First-principles data

When V$_{2}$Yb$_{2}$O$_{7}$ [Fd-3m] is calculated with r2SCAN+U, the 2p-projected electron count per O site in the occupied bands is 4.9 and the occupied O 2p band centre relative to E$_{F}$ is -3.70 eV.
When RbNi$_{4}$P$_{3}$O$_{12}$ [Pnnm] is calculated with r2SCAN+U, the energy separation between the spin-up and spin-down valence band maxima is 0.36 eV and the energy separation between the spin-up and spin-down conduction band minima is 0.21 eV.
When GaPd$_{6}$La$_{2}$B [Pmmn] is calculated with r2SCAN, the Im ε$_{inter}$ at ħω = 3 eV is 11 and the Im ε$_{inter}$ at ħω = 5 eV is 7.7.
When MgGe(SO4)3 [R3c] is calculated with HSE06, the calculated E$_{gap}$ is 4.86 eV.
When GaCo$_{3}$Zr$_{3}$ [Cmcm] is calculated with r2SCAN, the Re ε$_{r}$ at 633 nm wavelength is 1.5 and the ε″(633 nm) is 25.
When Ca2AlRhO6 [P21/c] is calculated with r2SCAN, the bulk modulus B is 188 GPa.
When Ba4Ir [I41/amd] is calculated with r2SCAN, the V/N is 48.0 A^3/atom.
When MnFe(BO3)2 [P-1] is calculated with r2SCAN+U shifted to the HSE06 gap, the calculated absorption onset energy minus bandgap is 0.60 eV, the direct absorption onset at α = 10 μm⁻¹ is 3.52 eV, the direct absorption coefficient at 589 nm is 0.00 per μm and the ideal solar cell efficiency for a 0.5 μm thick absorber with direct absorption only is 9.2 %.
When Sn$_{2}$AlAu$_{3}$ [Pm] is calculated with r2SCAN, the shortest Au–Al distance is 2.56 Å and the shortest Au–Sn distance is 2.83 Å.
We ran r2SCAN+U shifted to the HSE06 gap on MoNaRbF$_{6}$ [P-31c] and found that its calculated absorption onset energy minus bandgap is 3.27 eV, its direct absorption onset at α = 10 μm⁻¹ is 5.87 eV, its direct absorption coefficient at 589 nm is 0.00 per μm and its ideal solar cell efficiency for a 0.5 μm thick absorber with direct absorption only is 0.4 %.
We ran r2SCAN+rVV10 on KSbPo$_{2}$ [C2/c] and found that its electron band mass is 0.34 m_0.
When RaCrAs$_{2}$O$_{8}$ [C2/m] is calculated with r2SCAN+U, the paramagnetic Curie–Weiss temperature is -9.0 K.
When Ni$_{4}$ZrSc$_{3}$ [R-3m] is calculated with r2SCAN, the shortest Zr–Ni distance is 2.68 Å and the shortest Sc–Ni distance is 2.70 Å.
We ran r2SCAN on Ca6MgAg5 [P2/m] and found that its electronic density of states at the Fermi level N(E$_{F}$) is 0.87 per eV per atom.
We ran r2SCAN on RuCrNb$_{6}$ [I4/mmm] and found that its shear modulus G is 71.6 GPa, its tensile modulus is 192 GPa, its Poisson's coefficient ν is 0.34, its ρ is 8.89 g/cm³, its bulk modulus (K) is 203 GPa and its universal anisotropy factor A$_{U}$ is 0.25.
We ran r2SCAN on MgFe22B6 [Fm-3m] and found that its V/N is 10.6 A^3/atom.
We ran r2SCAN+U on beta-CoB$_{4}$O$_{7}$ and found that its elastic stiffness C44 is 144 GPa, its elastic stiffness C55 is 140 GPa and its elastic stiffness C66 is 115 GPa.
When Nb$_{3}$Se$_{3}$S [P6$_{3}$/m] is calculated with r2SCAN, the V$_{zz}$(Nb) is -3.30 ×10²¹ V/m², the asymmetry parameter η of the Nb EFG tensor is 0.06, the magnitude of the Nb quadrupole coupling constant is 25.6 MHz, the max. NQR freq. (Nb) is 4.26 MHz, the V$_{zz}$(Se) is 3.77 ×10²¹ V/m² and the asymmetry parameter η of the Se EFG tensor is 0.65.
When Sr2MgPd4Ga3 [P-4m2] is calculated with r2SCAN, the ρλ along the worst axis is 19.3 ×10⁻¹⁶ Ω m².
We ran r2SCAN on V6RuGe [Pm-3] and found that its Im ε$_{inter}$ at ħω = 3 eV is 19 and its Im ε$_{inter}$ at ħω = 5 eV is 11.
We ran r2SCAN on Pd$_{3}$NiZr$_{3}$As$_{4}$ [Pm] and found that its ΔH$_{f}$ is -0.90 eV atom⁻¹.
We ran r2SCAN with spin–orbit coupling on KPH$_{2}$S$_{2}$ [C2/c] and found that its spin splitting ΔE$_{VB}$ is 0.00 meV, its α (VB spin splitting) is 0.00 eV Å, its conduction-band spin splitting is 0.00 meV and its conduction-band spin-splitting constant α is 0.00 eV Å.
We ran r2SCAN on Ir-193 Mossbauer data on ZnIr$_{3}$ [Imm2] and found that its average Mössbauer isomer shift (IS) referenced to iridium metal is 0.01 mm/s.
We ran r2SCAN on Au$_{2}$Th$_{3}$Si$_{4}$ [C2/m] and found that its mean Bader effective charge Q$_{B}$ of Th is 1.79 e, its mean Bader effective charge Q$_{B}$ of Au is -1.66 e and its mean Bader effective charge Q$_{B}$ of Si is -0.51 e.